Computed values

gas-phase reaction e + IF$_3$ → IF$_2$ + F⁺ + 2e by CCSD(T)//ωB97X-D3(BJ) (remark: not checked against measurements) -> thermodynamic threshold (T = 0 K) 20.42 eV
Ta in Im-3m, cubic, in shear on (123) along [11-1], other stresses relaxed by DFT-r2SCAN -> deformation energy (11.4% strain in shear) 39.1 meV atom⁻¹, deformation energy (12.2% strain in shear) 43.8 meV atom⁻¹, deformation energy (14% strain in shear) 53.9 meV atom⁻¹, deformation energy (17.5% strain in shear) 80.0 meV atom⁻¹, deformation energy (21% strain in shear) 114.7 meV atom⁻¹, deformation energy (23% strain in shear) 137.2 meV atom⁻¹
gas-phase reaction SnH3(OtBu) → SnH2 + tBuOH by r2SCAN-D4//PBE0-D3(BJ) (remark: not checked against measurements) -> 298 K reaction enthalpy 101.5 kJ mol⁻¹
fcc Ca, r2SCAN structure by LAK + Boltzmann transport with a constant mean free path (remark: the same calculation in r2SCAN missed its lab check) -> ordinary R$_H$ at 295 K (low-field limit, negative if electron-like) 0.005 ×10⁻¹⁰ m³/C